Computed values

| formula | space group | case | theory | calculated widest band gap in the vicinity of the Fermi level [eV] | calculated HOMO-LUMO energy gap ΔEHL [eV] | net spin magnetic moment per cell [Bohr magnetons] | largest local magnetic moment (spin contribution) [Bohr magnetons] |
|---|---|---|---|---|---|---|---|
| MgGe2O5 | C2/c | Al substituting for Ge (4-fold site), 1 in 8 | HSE06 | 2.947 | 1.696 | 1 | 0.691 |